With PBEsol ΔSCF on r²SCAN+rVV10 geometries, we obtain for a Hf atom (bonded to 3 N and 5 C) of intact adsorbed HfCp(NMe2)3 on pristine NiSi(010) in the Pnma setting with b as the smallest lattice parameter (surface coverage 0.44 nm⁻²) (remark: not checked against measurements; the thin slab distorts; the surface is metastable, as it has a lower form; less sure for a transition metal in a compound) a core-level Hf 4f7/2 binding-energy shift (relative to Hf bonded to 3 N and 5 C in gaseous HfCp(NMe2)3, after adding the adsorbate-free surface's work function) of 0.45 eV.
Calculations on an O atom (bonded to 2 In and 1 Ga; 3.92 Å from the defect) at interstitial H (charge -1; as a hydroxyl; nearest metals Zn at 2.3 Å, In at 2.4 Å, In at 2.5 Å, In at 3.0 Å and In at 3.2 Å) in amorphous In-Ga-Zn oxide (In:Ga:Zn = 3:1:1) with DFT-r2SCAN (remark: such values missed their lab check; a learned potential made the glass; it may ionize in a larger cell; metals trap two of the electrons, and in HSE06 such forms are almost never as stable as charge +1) yield a ¹⁷O quadrupole coupling C_Q (eQV_zz/h) of 4.94 MHz and a quadrupolar asymmetry parameter η_Q of 0.34.
Calculations on the band of the in-plane vibration of H bonded to three Mo (mixed with the up-and-down vibration of H bonded to three Mo; the higher in wavenumber of 2 such; one mode per cell) at the reacting site after the step H2S → SH* + H* (H2S dissociates at a bond to H) on Mo(110) bearing 0.5 ML O at threefold hollow sites in a (2×1) arrangement (computational cell 1.1 nm² in area) with DFT-PBEsol (remark: not checked against measurements; the product may have lower forms) yield a surface-normal component of the infrared intensity per cell of 0.6 km/mol.
With ωB97M-V/SMD//B3LYP-D4 with no outer waters, we obtain for [Sc(H3SiO4)(OH)(H2O)4]⁺(aq) (octahedral, singlet, ligand bound by 1 O, protonated at O ×3; ligand, in any protonation state: silicate) (remark: a structure keeps a stray imaginary mode) a Wiberg bond order between scandium and the coordinating oxygen of the ligand of 0.67, a scandium–hydroxo Wiberg bond order (WBO) of 0.83, a min. Sc–O(aqua) Wiberg bond order (WBO) of 0.27 and a max Wiberg BO for Sc–aqua bonds of 0.33.
Calculations on SiH4 adsorbed on the Si-terminated NbSi2(10-12) surface pre-covered by 9.1 Cl nm⁻² (slab area 1.53 × 10⁻¹⁴ cm² per cell) with optB88-vdW//rev-vdW-DF2 (remark: the same calculation in rev-vdW-DF2 missed its lab check on clean surfaces; the surface itself rearranges; an adsorbed state may be short-lived; the layer has a lower arrangement that the search missed; the search may have missed a lower arrangement of the layer; may include a further rebuilding of the surface; it binds differently on the clean surface) yield a change in adsorption energy relative to the clean surface (positive = weaker binding) of 0.34 eV.
With DFT-r2SCAN, we obtain for Ga on Mo's site in Mo3Al (Pm-3n) (rich limits set by the pure elements or spontaneous vacancies, ignoring other compounds) (remark: not checked against measurements) a heat of solution of bulk gallium at the Mo-rich limit of 1.31 eV and a heat of solution of bulk gallium at the Al-rich limit of 0.97 eV.
With harmonic transition-state theory on optB88-vdW//rev-vdW-DF2, we obtain for the reaction SiCl* → Cl* + Si* on Ru/Si-terminated CsCl-type RuSi(110) precovered with 6.2 P per nm² (slab area 0.97 × 10⁻¹⁴ cm² per cell) (remark: the same calculation in rev-vdW-DF2 missed its lab check on clean surfaces' barriers; the barrier may be too high, as the path starts above the reactants' lowest state; the surface itself rearranges) a log10(k_1/s⁻¹), forward step, T = 200 °C of 7.0, a log10(k_1/s⁻¹), forward step, T = 300 °C of 8.1 and a log10(k_1/s⁻¹), forward step, T = 400 °C of 8.8.
Calculations on O on C's site at the perfect 60° dislocation in C (Fd-3m) (Burgers vector 1/2⟨110⟩, line along ⟨110⟩, glide plane (111), core structure: glide set, with a 5/7 ring and its core atoms paired along the line, one defect per 10.1 Å of line) with DFT-r2SCAN (remark: this method missed its lab check in Si) yield a binding energy to the dislocation (positive = attractive) at a Fermi level 0.06 eV above the VBM of 4.05 eV and a binding energy to the dislocation (positive = attractive) at a Fermi level 3.38 eV above the VBM of 5.16 eV.